When carbon-site gadolinium in 3C-SiC [F-43m] is calculated with DD-RSH-CAM (remark: this charge state isn't settled), the nearest-neighbour distance d_NN of Gd (neighbour: Si), charge +4 is 2.50 Å, the off-center displacement of Gd (charge state +4) is 0.98 Å, the nearest-neighbour distance d_NN of Gd (neighbour: Si), charge +3 is 2.48 Å, the off-center displacement of Gd (charge state +3) is 0.99 Å, the nearest-neighbour distance d_NN of Gd (neighbour: Si), charge +2 is 2.48 Å and the off-center displacement of Gd (charge state +2) is 0.92 Å.